| Formula | Symmetry | Case | Theory | Formation energy [eV per atom] |
|---|---|---|---|---|
| monoclinic Rh$_{2}$CoTe$_{4}$ | C2/m | no spin | GGA-PBE | -0.28 |
| tetragonal Rb$_{2}$Te | I4$_{1}$/amd | - | r²SCAN+rVV10 | -1.02 |
| tetragonal Al$_{4}$ZnLiAs$_{5}$ | I$\bar{4}$ | - | r²SCAN | -0.59 |
| monoclinic Al$_{4}$InAs$_{5}$ | C2 | - | r²SCAN+rVV10 | -0.55 |